Computed values

r²SCAN predicts that SnRh<sub>3</sub>B (space group Pm-3m) has a formation energy of -0.40 eV per atom.

r²SCAN gives ZnMgO<sub>2</sub> (space group I-42d) a formation energy of -2.24 eV per atom.

r2SCAN+rVV10 predicts that Mo4O4(PO4)5 (space group Cc) has a formation energy of -2.22 eV per atom.

r2SCAN+rVV10 gives Ti<sub>2</sub>PTe<sub>2</sub> (space group R-3m) a formation energy of -1.04 eV per atom.